{"compound": "rubidium silver gold bromide (Rb₂AgAuBr₆)", "space_group": "C2/m, no. 12", "method": "r2SCAN+rVV10", "holes' distance to the next band at their edge [eV]": 0.95, "electrons' least distance to the next band, among the states near their edge [eV]": 3.17, "holes' least distance to the next band, among the states near their edge [eV]": 0.83, "mean mass of the heavier carrier [mₑ]": 0.53, "contrast between the electrons' and the holes' directions": 11.2}
{"compound": "ClCu₂I", "space_group": "P-3m1, no. 164", "method": "r2SCAN+rVV10", "holes' distance to the next band at their edge [eV]": 0.00, "electrons' least distance to the next band, among the states near their edge [eV]": 1.29, "holes' least distance to the next band, among the states near their edge [eV]": 0.00}
{"compound": "layered perovskite K₂O₇SrTa₂", "method": "DFT-r2SCAN", "holes' distance to the next band at their edge [eV]": 0.04, "electrons' least distance to the next band, among the states near their edge [eV]": 0.10, "holes' least distance to the next band, among the states near their edge [eV]": 0.00}
{"compound": "copper cadmium iodide (CuCd₂I₅)", "space_group": "P2₁/m, no. 11", "method": "r2SCAN+rVV10", "holes' distance to the next band at their edge [eV]": 0.48, "electrons' least distance to the next band, among the states near their edge [eV]": 0.00, "holes' least distance to the next band, among the states near their edge [eV]": 0.38, "hole mass in the lightest direction within the layers [mₑ]": 0.49, "ratio of the heaviest to the lightest hole mass within the layers": 102.5}
{"compound": "CsSb2Br7", "space_group": "I4/mmm", "method": "r2SCAN+rVV10", "holes' distance to the next band at their edge [eV]": 0.31, "electrons' least distance to the next band, among the states near their edge [eV]": 0.00, "holes' least distance to the next band, among the states near their edge [eV]": 0.27, "mean mass of the heavier carrier [mₑ]": 0.21}
{"compound": "Bi₃Br₃O₂S", "space_group": "P4mm, no. 99", "method": "r2SCAN+rVV10", "holes' distance to the next band at their edge [eV]": 1.02, "electrons' least distance to the next band, among the states near their edge [eV]": 0.55, "holes' least distance to the next band, among the states near their edge [eV]": 0.90, "mean mass of the heavier carrier [mₑ]": 0.36}
{"compound": "sodium titanium nitride (NaTi₂N₃)", "space_group": "I4/mmm, no. 139", "method": "DFT-r2SCAN", "holes' distance to the next band at their edge [eV]": 0.00, "electrons' least distance to the next band, among the states near their edge [eV]": 2.24, "holes' least distance to the next band, among the states near their edge [eV]": 0.00, "mean mass of the heavier carrier [mₑ]": 0.66}
{"compound": "Ac2ZnO4", "space_group": "I4/mmm", "method": "DFT-r2SCAN", "holes' distance to the next band at their edge [eV]": 2.04, "electrons' least distance to the next band, among the states near their edge [eV]": 1.43, "holes' least distance to the next band, among the states near their edge [eV]": 1.60}